Calculated properties

crystal  theory  remark  result
In$_{0.25}$Ga$_{0.75}$As$_{0.6875}$Sb$_{0.3125}$/Al$_{0.5}$Ga$_{0.5}$As$_{0.3125}$Sb$_{0.6875}$ interface (substrate: InP(001))  HSE06 with spin–orbit coupling  -  electron barrier from the first layer into the second 0.751 eV; hole barrier from the first layer into the second -0.0415 eV; computed first layer's gap 0.550 eV; computed second layer's gap 1.26 eV
In$_{0.125}$Al$_{0.5625}$Ga$_{0.3125}$As/InP interface (substrate: In$_{0.5}$Ga$_{0.5}$As(001))  HSE06 with spin–orbit coupling  -  electron barrier from the first layer into the second -0.385 eV; hole barrier from the first layer into the second 0.249 eV; computed first layer's gap 1.53 eV; computed second layer's gap 1.39 eV
InGaAs (In content 43.75%)/Al$_{0.625}$Ga$_{0.375}$As$_{0.8125}$Sb$_{0.1875}$ interface (substrate: In$_{0.25}$Al$_{0.75}$As(001))  HSE06 with spin–orbit coupling  -  electron barrier from the first layer into the second 0.810 eV; hole barrier from the first layer into the second 0.162 eV; computed first layer's gap 0.743 eV; computed second layer's gap 1.71 eV
InGaN (In content 25%)/GaN interface (substrate: In$_{0.25}$Ga$_{0.75}$N(0001))  HSE06 with spin–orbit coupling  -  electron barrier from the first layer into the second 0.488 eV; computed first layer's gap 2.26 eV; computed second layer's gap 2.83 eV
GeSn (Sn content 12.5%)/Si$_{0.0625}$Ge$_{0.84375}$Sn$_{0.09375}$ interface (substrate: Si$_{0.59}$Ge$_{0.41}$(001))  HSE06 with spin–orbit coupling  -  electron barrier from the first layer into the second 0.0390 eV; hole barrier from the first layer into the second 0.118 eV; computed first layer's gap 0.230 eV; computed second layer's gap 0.388 eV
In$_{0.8125}$Al$_{0.125}$Ga$_{0.0625}$As/In$_{0.625}$Al$_{0.375}$As$_{0.6875}$Sb$_{0.3125}$ interface (substrate: In$_{0.875}$Al$_{0.125}$As(001))  HSE06 with spin–orbit coupling  -  electron barrier from the first layer into the second 0.436 eV; hole barrier from the first layer into the second -0.204 eV; computed first layer's gap 0.559 eV; computed second layer's gap 0.791 eV
In0.5Ga0.5As0.9375P0.0625/In0.625Al0.375As0.25P0.75 on InP(001)  HSE06 with spin–orbit coupling  -  electron barrier from the first layer into the second 0.632 eV; hole barrier from the first layer into the second 0.402 eV; computed first layer's gap 0.698 eV; computed second layer's gap 1.73 eV
AlGaAs (Al content 25%)/GaAsSb (Sb content 18.75%) interface (substrate: GaAs(001))  HSE06 with spin–orbit coupling  -  electron barrier from the first layer into the second -0.183 eV; hole barrier from the first layer into the second -0.451 eV; computed first layer's gap 1.62 eV; computed second layer's gap 0.989 eV
Al$_{0.9375}$Ga$_{0.0625}$As$_{0.875}$Sb$_{0.125}$/InGaP (In content 50%) interface (substrate: GaAs(001))  HSE06 with spin–orbit coupling  -  electron barrier from the first layer into the second 0.0756 eV; hole barrier from the first layer into the second 0.241 eV; computed first layer's gap 1.62 eV; computed second layer's gap 1.94 eV
In$_{0.1875}$Al$_{0.125}$Ga$_{0.6875}$As/Al$_{0.25}$Ga$_{0.75}$As$_{0.8125}$Sb$_{0.1875}$ interface (substrate: GaAs(001))  HSE06 with spin–orbit coupling  -  electron barrier from the first layer into the second 0.287 eV; hole barrier from the first layer into the second -0.148 eV; computed first layer's gap 1.23 eV; computed second layer's gap 1.37 eV
ZnMgSe (Zn content 75%)/AlP interface (substrate: AlAs$_{0.5625}$P$_{0.4375}$(110))  HSE06 with spin–orbit coupling  this method failed a lab check: barrier for electrons  electron barrier from the first layer into the second -0.224 eV
In$_{0.4375}$Ga$_{0.5625}$As$_{0.9375}$Sb$_{0.0625}$/In$_{0.125}$Ga$_{0.875}$As$_{0.625}$Sb$_{0.375}$ interface (substrate: InP(001))  HSE06 with spin–orbit coupling  -  electron barrier from the first layer into the second 0.301 eV; hole barrier from the first layer into the second -0.244 eV; computed first layer's gap 0.539 eV; computed second layer's gap 0.596 eV
In0.1875Ga0.8125As0.0625Sb0.9375/AlSb on GaSb(001)  HSE06 with spin–orbit coupling  -  electron barrier from the first layer into the second 0.598 eV; hole barrier from the first layer into the second 0.478 eV; computed first layer's gap 0.380 eV; computed second layer's gap 1.46 eV
SiGe (Ge content 96.875%)/Si interface (substrate: Si$_{0.375}$Ge$_{0.625}$(001))  HSE06 with spin–orbit coupling  -  electron barrier from the first layer into the second -0.706 eV; hole barrier from the first layer into the second 0.689 eV; computed first layer's gap 0.729 eV; computed second layer's gap 0.711 eV
InAlAs (In content 43.75%)/InGaSb (In content 18.75%) interface (substrate: In$_{0.75}$Al$_{0.25}$As(110))  HSE06 with spin–orbit coupling  -  electron barrier from the first layer into the second 0.248 eV; hole barrier from the first layer into the second -1.08 eV; computed first layer's gap 1.21 eV; computed second layer's gap 0.382 eV
PbSnO$_{3}$/BaZr$_{0.75}$Ge$_{0.25}$O$_{3}$ interface (substrate: NdScO$_{3}$(001))  a dielectric-dependent hybrid with spin–orbit coupling  this method failed a lab check: barrier for electrons  electron barrier from the first layer into the second 1.62 eV
AlP/InAlP (In content 25%) interface (substrate: In$_{0.25}$Al$_{0.75}$P(001))  HSE06 with spin–orbit coupling  -  electron barrier from the first layer into the second 0.240 eV; hole barrier from the first layer into the second -0.0885 eV; computed first layer's gap 2.04 eV; computed second layer's gap 2.20 eV
SiGe (Ge content 46.875%)/SiGe (Ge content 3.125%) interface (substrate: Si(001))  HSE06 with spin–orbit coupling  -  electron barrier from the first layer into the second -0.157 eV; hole barrier from the first layer into the second 0.455 eV; computed first layer's gap 0.799 eV; computed second layer's gap 1.10 eV
InGaAs (In content 56.25%)/Al$_{0.8125}$Ga$_{0.1875}$As$_{0.375}$Sb$_{0.625}$ interface (substrate: InP(001))  HSE06 with spin–orbit coupling  -  electron barrier from the first layer into the second 0.982 eV; hole barrier from the first layer into the second -0.170 eV; computed first layer's gap 0.601 eV; computed second layer's gap 1.41 eV
In$_{0.25}$Ga$_{0.75}$As$_{0.25}$Sb$_{0.75}$/InAlAs (In content 12.5%) interface (substrate: InP(001))  HSE06 with spin–orbit coupling  -  electron barrier from the first layer into the second 0.196 eV; hole barrier from the first layer into the second 1.08 eV; computed first layer's gap 0.403 eV; computed second layer's gap 1.68 eV
La0.5Bi0.5AlO3/NaSbO3 on LaAlO3(001)  a dielectric-dependent hybrid with spin–orbit coupling  this method failed a lab check: barrier for electrons  electron barrier from the first layer into the second -1.34 eV
InP/Cd$_{0.9375}$Mg$_{0.0625}$S$_{0.875}$Te$_{0.125}$ interface (substrate: InP(110))  HSE06 with spin–orbit coupling  this method failed a lab check: barrier for electrons  electron barrier from the first layer into the second -0.128 eV
GaN/InGaN (In content 18.75%) interface (substrate: GaN(0001))  HSE06 with spin–orbit coupling  -  electron barrier from the first layer into the second -0.535 eV; computed first layer's gap 3.22 eV; computed second layer's gap 2.39 eV
AgNbO3/SrHfO3 on NdScO3(001)  a dielectric-dependent hybrid with spin–orbit coupling  this method failed a lab check: barrier for electrons  electron barrier from the first layer into the second 2.83 eV